Simulation summary

- cubic PdZnAl in F4̄3m, (110)-oriented surface, 6.2 Å film: PBEsol mean distance to the nearest neighbour 2.480 Å, distance between the film's outermost nuclei 4.269 Å, shortest distance between two atoms 2.451 Å
- tetragonal VCoB₂ in I4̄m2, (100)-oriented surface, 7.4 Å film: PBEsol mean distance to the nearest neighbour 1.933 Å, distance between the film's outermost nuclei 5.832 Å, shortest distance between two atoms 1.737 Å